{"formula": "KSmSe₂ (potassium samarium selenide)", "sg": "R3̄m, no. 166", "xc": "r²SCAN+rVV10", "atomic volume [Å³ per atom]": 29.8}
{"formula": "BaSrSeS", "sg": "R3m", "xc": "HSE06", "atomic volume [Å³ per atom]": 31.8}
{"formula": "LiYSn", "sg": "P63mc", "xc": "r²SCAN+rVV10", "atomic volume [Å³ per atom]": 23.0}
{"formula": "Hf3Zr3TcSb2", "sg": "P-62m", "xc": "r2SCAN", "atomic volume [Å³ per atom]": 21.5}